First-principles data

PBEsol predicts that InGa3Al2N6(10-10) surface (P31m) (9.6-Å-thick slab) has an IP of 6.02 eV.